Computed values

1. zinc-blende ZnS (F-43m), temperature: 900, doping: 20: scattering in proportion to the density of states in r2SCAN Seebeck coefficient α with DOS-proportional scattering at an n-type carrier density of 10²⁰ cm⁻³ and 900 K -43 uV/K, p-type Seebeck coefficient S (10²⁰ cm⁻³, 900 K, DOS-proportional scattering) 298 uV/K
2. NaGaGeSe4 (I-4): DD-r2SCANH with spin-orbit coupling calculated bandgap 3.34 eV
3. Ruddlesden–Popper Ti3Ag2La2O10: r²SCAN net magnetic moment μ 0.00 Bohr magnetons per atom
4. Al4CuSb3Te2 (I-4m2): DD-r2SCANH with spin-orbit coupling calculated bandgap 1.49 eV
5. Tl2K (Fd-3m), compare: structure: RPBE against the same structure DFT-RPBE total energy minus that of the lower structure reported for this attempt 31 meV per atom
6. BaS2O3 (Pnma): HSE06 static k value 15.2
7. Y2LiNaF8 (Cmcm): r²SCAN optical dielectric constant 2.22
8. Ba3K2RbP3 (Amm2): r2SCAN+rVV10 atomic volume 33.0 Å3/atom